Simulation summary

monoclinic HfO₂, Co interstitial (Coᵢ), total magnetic moment 1 μB for q = 0 and 0 μB for q = -1 / r2SCAN + one-dimensional multiphonon theory with HSE06 coupling (remark: such values missed their lab check badly, and real capture can be far faster) / direct NMP electron capture cross section, 300 K, charge state 0: 7e-16 cm²
4H-SiC, O interstitial (Oᵢ), N↑ − N↓ equivalent to 1 μB at q = +1 and 0 μB at q = 0, higher-lying local minimum at q = 0 / DD-r2SCAN + one-dimensional multiphonon theory with HSE06 coupling (remark: from an extrapolated curve; such values missed their lab check badly, and real capture can be far faster) / hole-capture cross section of the 0 charge state at room temperature, direct multiphonon process: 3.6e-16 cm²
β-Si₃N₄ (#176), N-on-Si antisite (N_Si), N↑ − N↓ equivalent to 1 μB at q = 0 and 0 μB at q = -1, higher-lying local minimum at q = 0 / HSE06 + one-dimensional multiphonon theory (remark: from an extrapolated curve; other routes probably dominate; such values missed their lab check badly, and real capture can be far faster) / hole-capture cross section of the -1 charge state at room temperature, direct multiphonon process: 3e-15 cm² / hole-capture cross section of the -1 charge state at 150 K, direct multiphonon process: 5.4e-15 cm² / hole-capture cross section of the -1 charge state at 450 K, direct multiphonon process: 2.7e-15 cm² / direct multiphonon hole capture coefficient at room temperature for the defect in charge state -1: 3.5e-08 cm³/s / thermal activation energy of σp near 300 K, hole capture by the defect in charge state -1: -0.01 eV